gaseous MnCp2⁺, triplet, cation of: bis(cyclopentadienyl)manganese
functional: ωB97X-D3(BJ)
Hirshfeld atomic charge of Mn: 0.27 e
Hirshfeld fragment charge of each Cp: 0.36 e
Hirshfeld spin density on Mn: 2.06
Hirshfeld spin population on each cyclopentadienyl ligand: -0.03

gaseous MnMe(CO)4⁺, quartet, cation of: tetracarbonyl(methyl)manganese
functional: ωB97X-D3(BJ)
remark: a ground state's spin is unsure
Hirshfeld atomic charge of Mn: 0.21 e
Hirshfeld partial charge on the methyl (Me) ligand: -0.06 e
lowest CO ligand charge (Hirshfeld): 0.18 e
highest Hirshfeld charge on any carbonyl ligand: 0.24 e
Hirshfeld spin density on Mn: 2.96
Hirshfeld spin population on CH₃: -0.09

gaseous Mn(OAc), name: (acetato)manganese
functional: ωB97X-D3(BJ)
Hirshfeld atomic charge of Mn: 0.33 e
Hirshfeld charge on the acetato ligand: -0.33 e
Hirshfeld spin density on Mn: 5.79
Hirshfeld spin population on the acetato ligand: 0.21

gaseous MnMe(CO)⁺, sextet, cation of: carbonyl(methyl)manganese
functional: ωB97X-D3(BJ)
Hirshfeld atomic charge of Mn: 0.79 e
Hirshfeld partial charge on the methyl (Me) ligand: -0.07 e
sum of Hirshfeld atomic charges over the CO ligand: 0.28 e
Hirshfeld spin density on Mn: 4.88
Hirshfeld spin population on CH₃: 0.06
carbonyl ligand Hirshfeld spin population: 0.06